Computed values

formula & system & method & remark & result \\
\hline
RhCl(PF₃)₂ + Zn(C₂H₅)₂ → Rh(C₂H₅)(PF₃)₂ + Zn(C₂H₅)Cl (gas-phase ligand exchange) & - & transition-state theory with Eckart tunneling on r²SCAN-D4//ωB97X-D3(BJ) & not checked against measurements; overstated, as the saddle lies below the reactants & log10 of the bimolecular rate constant in cm³/(molecule·s) at 100 °C (high-pressure limit) -9.6; log10 of the bimolecular rate constant in cm³/(molecule·s) at 200 °C (high-pressure limit) -9.8; log10 of the bimolecular rate constant in cm³/(molecule·s) at 300 °C (high-pressure limit) -10.7; log10 of the bimolecular rate constant in cm³/(molecule·s) at 400 °C (high-pressure limit) -11.6 \\
the gas-phase oxidative addition Ru(acac)2(CO) + NH3 → RuH(acac)2(NH2)(CO) & acac: acetylacetonate & transition-state theory with Eckart tunneling on PW6B95-D3(BJ)//ωB97X-D3(BJ) & the same calculation in ωB97M-V missed its lab check on rates; may be far slower at low pressure; the pair may be trapped as a complex & log10 of the bimolecular rate constant in cm³/(molecule·s) at 100 °C (high-pressure limit) -42.5; log10 of the bimolecular rate constant in cm³/(molecule·s) at 200 °C (high-pressure limit) -36.3; log10 of the bimolecular rate constant in cm³/(molecule·s) at 300 °C (high-pressure limit) -32.2; log10 of the bimolecular rate constant in cm³/(molecule·s) at 400 °C (high-pressure limit) -29.3 \\
gas-phase reaction between SiH$_{4}$ and atomic H yielding SiH$_{3}$ and H$_{2}$ by abstraction & - & transition-state theory with Eckart tunneling on ωB97M-V//ωB97X-D3(BJ) & - & log10 of the bimolecular rate constant in cm³/(molecule·s) at 100 °C (high-pressure limit) -12.1; log10 of the bimolecular rate constant in cm³/(molecule·s) at 200 °C (high-pressure limit) -11.6; log10 of the bimolecular rate constant in cm³/(molecule·s) at 300 °C (high-pressure limit) -11.2; log10 of the bimolecular rate constant in cm³/(molecule·s) at 400 °C (high-pressure limit) -11.0 \\
gas-phase addition of H$_{2}$O to OsO$_{4}$ to form OsO$_{3}$(OH)$_{2}$ & - & transition-state theory with Eckart tunneling on PW6B95-D3(BJ)//ωB97X-D3(BJ) & not checked against measurements; may be far slower at low pressure & log10 of the bimolecular rate constant in cm³/(molecule·s) at 100 °C (high-pressure limit) -28.8; log10 of the bimolecular rate constant in cm³/(molecule·s) at 200 °C (high-pressure limit) -25.4; log10 of the bimolecular rate constant in cm³/(molecule·s) at 300 °C (high-pressure limit) -23.2; log10 of the bimolecular rate constant in cm³/(molecule·s) at 400 °C (high-pressure limit) -21.6 \\
gas-phase abstraction Ru(EtCp)2 + CH3 → Ru(cyclo[C(CHCH3)CHCHCHCH])(EtCp) + CH4 & - & transition-state theory with Eckart tunneling on PBE0-D3(BJ)//ωB97X-D3(BJ) & not checked against measurements & log10 of the bimolecular rate constant in cm³/(molecule·s) at 100 °C (high-pressure limit) -16.4; log10 of the bimolecular rate constant in cm³/(molecule·s) at 200 °C (high-pressure limit) -15.7; log10 of the bimolecular rate constant in cm³/(molecule·s) at 300 °C (high-pressure limit) -15.3; log10 of the bimolecular rate constant in cm³/(molecule·s) at 400 °C (high-pressure limit) -14.9 \\
the gas-phase protolysis CoCp(CO)2 + HI → CoI(CO)2 + CpH & - & transition-state theory with Eckart tunneling on PBE0-D3(BJ)//ωB97X-D3(BJ) & the same calculation in ωB97M-V missed its lab check on rates; needs a change of spin, so may be far slower & log10 of the high-pressure rate constant k$_{∞}$ (cm³ molecule⁻¹ s⁻¹) on the triplet potential energy surface at T = 100 °C -19.3; log10 of the high-pressure rate constant k$_{∞}$ (cm³ molecule⁻¹ s⁻¹) on the triplet potential energy surface at T = 200 °C -17.8; log10 of the high-pressure rate constant k$_{∞}$ (cm³ molecule⁻¹ s⁻¹) on the triplet potential energy surface at T = 300 °C -16.8; log10 of the high-pressure rate constant k$_{∞}$ (cm³ molecule⁻¹ s⁻¹) on the triplet potential energy surface at T = 400 °C -16.1 \\
ligand-exchange pathway from MoO$_{2}$Br$_{2}$ + SiH$_{2}$I$_{2}$ to MoO$_{2}$BrI + SiH$_{2}$BrI in the gas phase & - & transition-state theory with Eckart tunneling on ωB97M-V//ωB97X-D3(BJ) & not checked against measurements & log10 of the bimolecular rate constant in cm³/(molecule·s) at 100 °C (high-pressure limit) -29.5; log10 of the bimolecular rate constant in cm³/(molecule·s) at 200 °C (high-pressure limit) -26.6; log10 of the bimolecular rate constant in cm³/(molecule·s) at 300 °C (high-pressure limit) -24.6; log10 of the bimolecular rate constant in cm³/(molecule·s) at 400 °C (high-pressure limit) -23.2 \\
gas-phase protolysis Al(CH3CH(CH3)O)(CH3)2 + HCOOH → Al(CH3CH(CH3)O)(HCOO)(CH3) + CH4 & - & transition-state theory with Eckart tunneling on r²SCAN-D4//ωB97X-D3(BJ) & the same calculation in ωB97M-V missed its lab check on rates; overstated, as the saddle lies below the reactants & log10 of the bimolecular rate constant in cm³/(molecule·s) at 100 °C (high-pressure limit) -9.4; log10 of the bimolecular rate constant in cm³/(molecule·s) at 200 °C (high-pressure limit) -9.4; log10 of the bimolecular rate constant in cm³/(molecule·s) at 300 °C (high-pressure limit) -9.5; log10 of the bimolecular rate constant in cm³/(molecule·s) at 400 °C (high-pressure limit) -10.0 \\